Within DFT-r2SCAN, Ca2Pd3O8 (space group R-3m) is found to have a stiffness matrix element C11 of 222 GPa, a stiffness matrix element C12 of 106 GPa, a stiffness matrix element C13 of 84.8 GPa, a stiffness matrix element C33 of 176 GPa, a stiffness matrix element C44 of 37.4 GPa and a stiffness matrix element C14 of -10.4 GPa. CuIrLa₂ (space group Amm2, no. 38) was studied in DFT-r2SCAN, where its stiffness matrix element C44 equals 16.8 GPa, its stiffness matrix element C55 equals 30.4 GPa and its stiffness matrix element C66 equals 18.8 GPa. Within r²SCAN+U, V₃Sr₄O₁₀ (space group Immm, no. 71) is found to have a stiffness matrix element C44 of 84.3 GPa, a stiffness matrix element C55 of 79.1 GPa and a stiffness matrix element C66 of 107 GPa. Nb₈Hf (space group C2/m, no. 12) was studied in DFT-r2SCAN, where its stiffness matrix element C44 equals 9.3 GPa, its stiffness matrix element C55 equals 27.8 GPa, its stiffness matrix element C66 equals 18.9 GPa, its stiffness matrix element C15 equals 22.2 GPa, its stiffness matrix element C25 equals 0.0 GPa and its stiffness matrix element C35 equals -19.7 GPa. Within DFT-r2SCAN, TiBaTeO₆ (space group P312, no. 149) is found to have a stiffness matrix element C11 of 209 GPa, a stiffness matrix element C12 of 105 GPa, a stiffness matrix element C13 of 52.1 GPa, a stiffness matrix element C33 of 110 GPa, a stiffness matrix element C44 of 35.2 GPa and a stiffness matrix element C15 of -17.8 GPa. NbCrMnO₆ (space group P4₂nm, no. 102) was studied in r²SCAN+U, where its stiffness matrix element C11 equals 298 GPa, its stiffness matrix element C12 equals 210 GPa, its stiffness matrix element C13 equals 154 GPa, its stiffness matrix element C33 equals 468 GPa, its stiffness matrix element C44 equals 121 GPa and its stiffness matrix element C66 equals 232 GPa. Within r²SCAN+rVV10, AuC3NH5Cl (space group P21/m) is found to have a stiffness matrix element C46 of 1.8 GPa. In₃AgPtIrY₃ (space group P6̄, no. 174) was studied in DFT-r2SCAN, where its stiffness matrix element C11 equals 154 GPa, its stiffness matrix element C12 equals 68.4 GPa, its stiffness matrix element C13 equals 83.9 GPa, its stiffness matrix element C33 equals 118 GPa and its stiffness matrix element C44 equals 55.7 GPa. CaFeNiAs2 (space group I-4m2) was studied in DFT-r2SCAN, where its stiffness matrix element C11 equals 154 GPa, its stiffness matrix element C12 equals 41.1 GPa, its stiffness matrix element C13 equals 54.6 GPa, its stiffness matrix element C33 equals 57.5 GPa, its stiffness matrix element C44 equals 27.2 GPa and its stiffness matrix element C66 equals 35.9 GPa. Within DFT-r2SCAN, MoPt6Ga (space group P4/mmm) is found to have a stiffness matrix element C11 of 344 GPa, a stiffness matrix element C12 of 213 GPa, a stiffness matrix element C13 of 207 GPa, a stiffness matrix element C33 of 337 GPa, a stiffness matrix element C44 of 96.0 GPa and a stiffness matrix element C66 of 110 GPa. In₂Ni₂La (space group C2/m, no. 12) was studied in DFT-r2SCAN, where its stiffness matrix element C46 equals -1.3 GPa. Within DFT-r2SCAN, ZnAgRuLa₂ (space group P2₁/m, no. 11) is found to have a stiffness matrix element C44 of 10.8 GPa, a stiffness matrix element C55 of 20.6 GPa, a stiffness matrix element C66 of 20.1 GPa, a stiffness matrix element C15 of 3.8 GPa, a stiffness matrix element C25 of -5.9 GPa and a stiffness matrix element C35 of 1.8 GPa.